With TASK on r2SCAN+rVV10 geometries, we obtain for a shorted capacitor of wurtzite Al0.67Sc0.33N (0001) between Mo(110) electrodes (8 cation planes thick, ordered alloy with zigzag chains of the rarer cation, bcc Mo strained to fit the film, abrupt single-domain model, with Al in place of all the outermost cations at its top interface) (remark: not checked against measurements; such voltages were far off in lab checks, mostly with the wrong sign) a built-in voltage (top electron barrier minus bottom, at zero displacement field) of 0.01 V.
Calculations on a ferroelectric Pca2_1 Hf0.5Zr0.5O2(001) film sandwiched between O-terminated IrO2(100) electrodes under short-circuit conditions (8 cation planes thick, ordered alloy, rutile IrO2 strained to fit the film, abrupt single-domain model, polarization counted from cubic fluorite, with 1 O added for each outermost cation at its top interface) with PBEsol on r2SCAN+rVV10 geometries (remark: not checked against measurements; carriers spilled into the film in r2SCAN+rVV10, so barriers and fields reflect a pinned band edge, not the interface; such voltages were far off in lab checks, mostly with the wrong sign) yield a built-in voltage (top electron barrier minus bottom, at zero displacement field) of 1.73 V.
With RPBE on r2SCAN+rVV10 geometries, we obtain for a shorted FeCAP made of (111)-oriented Pca21 HfO2 and Ru(0001) electrodes (6 cation planes thick, hcp Ru strained to fit the film, abrupt single-domain model, polarization counted from cubic fluorite, with 1/2 O removed and 1/2 F added for each outermost cation at its top interface) (remark: not checked against measurements; such voltages were far off in lab checks, mostly with the wrong sign) a built-in voltage (top electron barrier minus bottom, at zero displacement field) of -0.15 V.
Calculations on a Pca2_1 Hf0.5Zr0.5O2(111) ferroelectric capacitor with Pt(111) electrodes under short-circuit boundary conditions (6 cation planes thick, ordered alloy, fcc Pt strained to fit the film, abrupt single-domain model, polarization counted from cubic fluorite, with Y in place of all the outermost cations and 1/2 O removed for each outermost cation at its top interface) with LDA on r2SCAN+rVV10 geometries (remark: not checked against measurements; an electrode reconstructed; such voltages were far off in lab checks, mostly with the wrong sign) yield a built-in voltage (top electron barrier minus bottom, at zero displacement field) of 0.69 V.
With LDA on r2SCAN+rVV10 geometries, we obtain for an MFM capacitor at 0 V (ferroelectric: tetragonal P4mm PbTiO3 (001), both electrodes: Ir (001)) (16 cation planes, TiO2/PbO terminated (bottom/top), fcc Ir electrodes strained to the film, abrupt monodomain model) (remark: not checked against measurements; carriers spilled into the film in r2SCAN+rVV10, so barriers and fields reflect a pinned band edge, not the interface; such voltages were far off in lab checks, mostly with the wrong sign) a built-in voltage (top electron barrier minus bottom, at zero displacement field) of 0.70 V.
With TASK on r2SCAN+rVV10 geometries, we obtain for a shorted capacitor of wurtzite Al0.67Sc0.33N (0001) between Ti-ended TiN(111) electrodes (8 cation planes thick, ordered alloy with zigzag chains of the rarer cation, rock-salt TiN strained to fit the film, abrupt single-domain model, with Ta in place of the metal of the electrode's first plane at its top interface) (remark: not checked against measurements; the electrode is strained by up to 5.6%; an electrode reconstructed; such voltages were far off in lab checks, mostly with the wrong sign) a built-in voltage (top electron barrier minus bottom, at zero displacement field) of -0.05 V.
With r2SCAN+rVV10, we obtain for a shorted capacitor of polar (Pca21) ZrO2 (001) on Ti-ended TiN(111) and under Mo(110) (8 cation planes thick, rock-salt TiN and bcc Mo strained to fit the film, abrupt single-domain model, polarization counted from cubic fluorite) (remark: not checked against measurements; a band edge is near the Fermi level in r2SCAN+rVV10, so carriers may spill into the film; electrons in the film probably pin an interface's barrier; such voltages were far off in lab checks, mostly with the wrong sign) a built-in voltage (top electron barrier minus bottom, at zero displacement field) of 0.93 V.
Calculations on a shorted capacitor of polar (Pca21) ZrO2 (001) between Ti-ended TiN(111) electrodes (8 cation planes thick, rock-salt TiN strained to fit the film, abrupt single-domain model, polarization counted from cubic fluorite, with 1 O removed for each outermost cation at its top interface) with LDA on r2SCAN+rVV10 geometries (remark: not checked against measurements; a band edge is near the Fermi level in r2SCAN+rVV10, so carriers may spill into the film; electrons in the film probably pin an interface's barrier; such voltages were far off in lab checks, mostly with the wrong sign) yield a built-in voltage (top electron barrier minus bottom, at zero displacement field) of 0.07 V.